First-principles data

Crystal & System & Theory & Remark & Result \\
\hline
Ti_2 on hydroxylated α-Al$_2$O$_3$(0001) (15.3 bridging OH nm⁻²) & most stable structure found, including reactions with the surface & DFT-PBEsol & the same calculation in r2SCAN+rVV10 missed its lab check; includes the adatoms' reaction with the surface's H; it reacts with the surface, and a lower structure may well be missing & energy gain per atom on clustering of isolated adatoms (positive if clustering is favorable) -1.54 eV \\
Nb_4 on TiN(111):NH, with NH in all sites of the next N layer & most stable structure located, not reacted with the substrate & DFT-PBEsol & the same calculation in r2SCAN+rVV10 missed its lab check; a much lower form may have been missed; a larger cell may hold a lower, longer shape; rests on an intact structure that is metastable against reacting with the surface; an idealized termination & energy gain per atom on clustering of isolated adatoms (positive if clustering is favorable) 0.27 eV; adatom detachment energy (one atom, final state an isolated adatom) 0.23 eV; energy per atom relative to the bulk metal 1.68 eV; binding energy relative to separate adsorbed clusters of 2 and 2 atoms (positive if bound) 0.50 eV \\
cluster of 2 platinum atoms on hydroxylated monoclinic HfO$_2$(-111) with 2.3 terminal OH per nm² and 2.3 bridging OH per nm² & most stable structure located, not reacted with the substrate & rev-vdW-DF2 & the same calculation in r2SCAN+rVV10 missed its lab check; rests on an intact structure that is metastable against reacting with the surface & energy gain per atom on clustering of isolated adatoms (positive if clustering is favorable) -0.38 eV; adatom detachment energy (one atom, final state an isolated adatom) -0.77 eV; energy per atom relative to the bulk metal 2.54 eV \\
cluster of 6 Fe atoms on pristine, unpassivated wurtzite ZnO(10-10) & most stable structure located, not reacted with the substrate & r2SCAN+rVV10 & this method missed its lab check; a larger cell may hold a lower, longer shape; rests on an intact structure that is metastable against reacting with the surface & energy gain per atom on clustering of isolated adatoms (positive if clustering is favorable) 0.74 eV; adatom detachment energy (one atom, final state an isolated adatom) 0.94 eV; energy per atom relative to the bulk metal 1.52 eV; cohesive energy per atom of the adsorbed cluster, including its bonding to the surface, vs. free atoms (positive = bound) 3.37 eV; binding energy relative to separate adsorbed clusters of 4 and 2 atoms (positive if bound) 1.53 eV; binding energy relative to separate adsorbed clusters of 3 and 3 atoms (positive if bound) 1.97 eV \\
monolayer MoTe$_2$ with an adsorbed Fe_4 cluster & most stable structure located, not reacted with the substrate & r2SCAN+rVV10 & this method missed its lab check; an atom lies within the surface; includes the cost of raising sunken adatoms to the surface; rests on an intact structure that is metastable against reacting with the surface & energy gain per atom on clustering of isolated adatoms (positive if clustering is favorable) -0.95 eV; adatom detachment energy (one atom, final state an isolated adatom) -1.20 eV \\
5-atom Mn cluster on bare β-Mo$_2$N(001) & most stable structure located, not reacted with the substrate & r2SCAN+rVV10 & this method missed its lab check; rests on an intact structure that is metastable against reacting with the surface; the slab's magnetism may be an artefact & energy gain per atom on clustering of isolated adatoms (positive if clustering is favorable) 0.44 eV; adatom detachment energy (one atom, final state an isolated adatom) 0.54 eV; cohesive energy per atom of the adsorbed cluster, including its bonding to the surface, vs. free atoms (positive = bound) 3.29 eV; binding energy relative to separate adsorbed clusters of 3 and 2 atoms (positive if bound) 1.06 eV \\
Sb_4 on bare Si(100)-p(2×2) featuring buckled surface dimers, no passivation & most stable structure located, not reacted with the substrate & r2SCAN+rVV10 & this method missed its lab check; the intact adatom is only metastable & energy gain per atom on clustering of isolated adatoms (positive if clustering is favorable) 0.56 eV; adatom detachment energy (one atom, final state an isolated adatom) 1.25 eV \\
manganese cluster containing 4 atoms, supported on iridium(111) & most stable structure located, not reacted with the substrate & RPBE & the same calculation in r2SCAN+rVV10 missed its lab check & energy gain per atom on clustering of isolated adatoms (positive if clustering is favorable) 0.04 eV; adatom detachment energy (one atom, final state an isolated adatom) 0.02 eV; cohesive energy per atom of the adsorbed cluster, including its bonding to the surface, vs. free atoms (positive = bound) 3.33 eV; binding energy relative to separate adsorbed clusters of 2 and 2 atoms (positive if bound) 0.20 eV \\
a 5-atom Bi cluster on bare RuO2(110) & lowest form found, unreacted with the surface & DFT-PBEsol & the same calculation in r2SCAN+rVV10 missed its lab check; the slab's magnetism may be an artefact & energy gain per atom on clustering of isolated adatoms (positive if clustering is favorable) 0.47 eV; adatom detachment energy (one atom, final state an isolated adatom) 0.42 eV; cohesive energy per atom of the adsorbed cluster, including its bonding to the surface, vs. free atoms (positive = bound) 3.19 eV; binding energy relative to separate adsorbed clusters of 3 and 2 atoms (positive if bound) -0.04 eV \\
a 5-atom Mg cluster on Rh(111) & lowest form found, unreacted with the surface & DFT-PBEsol & the same calculation in r2SCAN+rVV10 missed its lab check & energy gain per atom on clustering of isolated adatoms (positive if clustering is favorable) -0.08 eV; adatom detachment energy (one atom, final state an isolated adatom) -0.10 eV; energy per atom relative to the bulk metal -0.94 eV; cohesive energy per atom of the adsorbed cluster, including its bonding to the surface, vs. free atoms (positive = bound) 2.66 eV; binding energy relative to separate adsorbed clusters of 3 and 2 atoms (positive if bound) -0.15 eV \\
Co_4 cluster on low-cristobalite SiO$_2$(101) with 4.9 single silanol groups per square nanometre & most stable structure located, not reacted with the substrate & r2SCAN+rVV10 & this method missed its lab check; rests on an intact structure that is metastable against reacting with the surface & energy gain per atom on clustering of isolated adatoms (positive if clustering is favorable) 1.40 eV; cohesive energy per atom of the adsorbed cluster, including its bonding to the surface, vs. free atoms (positive = bound) 2.24 eV; binding energy relative to separate adsorbed clusters of 2 and 2 atoms (positive if bound) 2.10 eV \\
antimony cluster containing 2 atoms, supported on copper(100) & most stable structure located, not reacted with the substrate & DFT-PBEsol & the same calculation in r2SCAN+rVV10 missed its lab check & energy gain per atom on clustering of isolated adatoms (positive if clustering is favorable) 0.09 eV; adatom detachment energy (one atom, final state an isolated adatom) 0.18 eV; cohesive energy per atom of the adsorbed cluster, including its bonding to the surface, vs. free atoms (positive = bound) 4.11 eV \\